DFT results

Calculations on gaseous SnCl2(C2H4)⁻ (doublet, in loosely held pieces, anion of: dichloro(ethylene)tin) with ωB97X-D3(BJ) yield a ZPVE of 1.459 eV.
With ωB97X-D3(BJ), we obtain for gaseous Sb(NMe2) (name: (dimethylamido)antimony) (remark: a ground state's spin is unsure) a ZPVE of 2.218 eV.
With ωB97X-D3(BJ), we obtain for gaseous ZnF2⁺ (doublet, cation of: zinc difluoride) a ZPVE of 0.065 eV.
With ωB97X-D3(BJ), we obtain for gaseous Ni(acac)⁻ (triplet, anion of: (acetylacetonato)nickel) a ZPVE of 3.051 eV.
With ωB97X-D3(BJ), we obtain for gaseous InH2(OiPr) (name: dihydrido(isopropoxo)indium) a ZPVE of 3.002 eV.
Calculations on gaseous Te(SiH3) (name: (silyl)tellurium) with ωB97X-D3(BJ) yield a ZPVE of 0.672 eV, an ω_min (harmonic) of 361 cm⁻¹ and a largest harmonic wavenumber of 2263 cm⁻¹.
Calculations on gaseous PbBr2⁻ (doublet, anion of: lead dibromide) with ωB97X-D3(BJ) yield a ZPVE of 0.025 eV.
Calculations on gaseous MnH(CO)5 (name: pentacarbonylhydridomanganese) with ωB97X-D3(BJ) yield a ZPVE of 1.392 eV.
Calculations on gaseous AsOCl⁻ (doublet, anion of: chlorooxoarsenic) with ωB97X-D3(BJ) yield a ZPVE of 0.088 eV.
With ωB97X-D3(BJ), we obtain for gaseous InMe(NH2)2⁻ (doublet, anion of: diamido(methyl)indium) a ZPVE of 2.259 eV.
With ωB97X-D3(BJ), we obtain for gaseous Ti(OMe)2⁺ (doublet, cation of: dimethoxotitanium) a ZPVE of 2.292 eV.
Calculations on gaseous HfCl4(NCMe)⁻ (doublet, anion of: (acetonitrile)tetrachlorohafnium) with ωB97X-D3(BJ) yield a ZPVE of 1.362 eV.
With ωB97X-D3(BJ), we obtain for gaseous HfCl3I⁻ (doublet, anion of: trichloroiodohafnium) a ZPVE of 0.095 eV, an ω_min (harmonic) of 47 cm⁻¹ and a largest harmonic wavenumber of 329 cm⁻¹.
Calculations on gaseous Co(O2CH)2⁻ (triplet, rearranged, anion of: bis(formato)cobalt) with ωB97X-D3(BJ) yield a ZPVE of 1.245 eV.
With ωB97X-D3(BJ), we obtain for gaseous CdMe⁺ (singlet, cation of: methylcadmium) a ZPVE of 0.972 eV, an ω_min (harmonic) of 455 cm⁻¹ and a largest harmonic wavenumber of 3240 cm⁻¹.
Calculations on gaseous MgH(NH2) (name: amidohydridomagnesium) with ωB97X-D3(BJ) yield a ZPVE of 0.788 eV, an ω_min (harmonic) of 312 cm⁻¹ and a largest harmonic wavenumber of 3661 cm⁻¹.